Ba2PrRuO6 (space group C2/m) was studied in r2SCAN, where its electron mass (normal to the bc plane) equals 0.60 m_e, its electron mass (along c) equals 1.2 m_e and its electron mass (along b) equals 1.2 m_e.
Within r²SCAN+rVV10, K2Au2USe4 (space group C2/m) is found to have an electron mass (along b) of 1.5 m_e, an electron mass (at 8° from [10−1]) of 1.8 m_e and an electron mass (at 29° from [101]) of 5.8 m_e.
LiGa4I5 (space group I4) was studied in r²SCAN+rVV10, where its electron mass (in the ab plane) equals 0.38 m_e and its electron mass (along c) equals 0.28 m_e.
C12H21NO3S (space group P21) was studied in r²SCAN+rVV10, where its electron mass (at 11° from [101]) equals 6.2 m_e, its electron mass (along b) equals 6.9 m_e and its electron mass (at 27° from [10−1]) equals 19 m_e.
TiP4O12 (space group Pbcn) was studied in r2SCAN, where its electron mass (along c) equals 12 m_e, its electron mass (along a) equals 16 m_e and its electron mass (along b) equals 41 m_e.
Within r2SCAN, Na3Np3ZrS8 (space group R-3m) is found to have an electron mass (in the ab plane) of 0.34 m_e and an electron mass (along c) of 1.6 m_e.
Within r2SCAN, Gd5As2O10Br (space group C2/m) is found to have an electron mass (along b) of 1.6 m_e, an electron mass (at 15° from the normal to the ab plane) of 1.9 m_e and an electron mass (at 15° from a) of 7.9 m_e.
Within r2SCAN, YCuS2 (space group P-421m) is found to have an electron mass (in the ab plane) of 0.65 m_e and an electron mass (along c) of 0.31 m_e.
Within r2SCAN, K3Na(SO3)2 (space group P-3m1) is found to have an electron mass (in the ab plane) of 2.0 m_e and an electron mass (along c) of 1.6 m_e.
Within r2SCAN, BaSiO3 (space group P-1) is found to have an electron mass (at 13° from [110]) of 0.46 m_e, an electron mass (at 18° from [1−10]) of 0.56 m_e and an electron mass (at 17° from [1−1−1]) of 0.57 m_e.
Cs2CaPaS4 (space group P2/m) was studied in r²SCAN+rVV10, where its electron mass (at 3° from [101]) equals 0.55 m_e, its electron mass (along b) equals 0.59 m_e and its electron mass (at 6° from [10−1]) equals 1.8 m_e.
BaYAuTeSe2 (space group Cmcm) was studied in r²SCAN+rVV10, where its electron mass (along a) equals 0.41 m_e, its electron mass (along c) equals 1.3 m_e and its electron mass (along b) equals 2.0 m_e.
Sb2AsSe2 (space group C2/m) was studied in r²SCAN+rVV10, where its electron mass (at 6° from a) equals 0.070 m_e, its electron mass (at 6° from the normal to the ab plane) equals 0.97 m_e and its electron mass (along b) equals 1.1 m_e.
Within r²SCAN+rVV10, C20H26FNO2 (space group P1) is found to have an electron mass (at 3° from [101]) of 4.1 m_e and an electron mass (at 4° from the normal to the ac plane) of 36 m_e.
LiHI (space group Immm) was studied in r²SCAN+rVV10, where its electron mass (along a) equals 0.47 m_e, its electron mass (along b) equals 0.48 m_e and its electron mass (along c) equals 1.6 m_e.
Within r2SCAN, AlB12C2 (space group Cm) is found to have an electron mass (at 24° from the normal to the ab plane) of 0.57 m_e, an electron mass (at 24° from a) of 0.96 m_e and an electron mass (along b) of 1.3 m_e.